First-principles data

Within HSE06 hybrid DFT, the silicon-vacancy pair (Si_Ga–V_In) in InGaZnO4 (P2/m, No. 10) (Ga and Zn ordered in rows, charge -1, spin 1/2, on the In site with 6 O at a mean 2.19 Å, about C1 symmetry, nucleus: O with 1 Zn at 2.02 Å and 2 In at 2.24 Å, with the most spin) is found to have a net p spin on the atom (in its PAW sphere) of 0.725 electrons.
A zirconium-on-yttrium substitution (Zr_Y) in trigonal YOF was studied in DD-RSH-CAM (remark: this method missed its lab check on levels), where its zero phonon line (hole capture at charge 0) equals 6.77 eV, its relaxation energy (hole capture at charge 0) equals 1.54 eV, its mean phonon energy (hole capture at charge 0) equals 67 meV, its lower bound on the Huang Rhys factor (hole capture at charge 0) equals 23.0, its classical barrier to nonradiative capture (hole capture at charge 0) equals 4.44 eV and its emission peak if radiative (hole capture at charge 0) equals 5.23 eV.
A kink in a densely packed, square-faceted step of type A on the (111) facet of Cu (Fm-3m, No. 225) (kinked (659) surface without reconstruction, kink separation 8.8 Å, terraces of width 8.3 Å, 6-coordinate copper atom counting bonds up to 3.03 Å) was studied in DFT (PBEsol), where its outward displacement from the bulk site (normal to the vicinal surface) equals -0.16 Å, its mean change in its bond lengths from the bulk equals -2.9 % and its centre of its occupied d states (relative to the Fermi level) equals -2.33 eV.
Within transition-state theory on rev-vdW-DF2//r2SCAN+rVV10, the reaction O-[C3H9Si]* + HfCp(NMe2)3 → O-Hf(C5H5)(NMe2)2* + [C3H9Si]NMe2 (HfCp(NMe2)3 = (cyclopentadienyl)tris(dimethylamido)hafnium) at a full inhibitor layer of (dimethylamino)trimethylsilane (bound by SiMe3(NMe2) + H* → SiC3H9* + C2H7N; 2.8 per nm²), less one molecule per cell, on amorphous SiO2 surface with an OH density of 4.1 nm⁻² (10 Pa gas pressure, 1.45 nm² cell) (remark: not checked against measurements; one patch of a glass that a learned potential made; the slab has a lower form; with estimated vibrations) is found to have a log10 of the net rate per site in s⁻¹, ignoring competing reactions (150 °C) of -29.5, a log10 of the net rate per site in s⁻¹, ignoring competing reactions (250 °C) of -24.6 and a log10 of the net rate per site in s⁻¹, ignoring competing reactions (350 °C) of -21.3.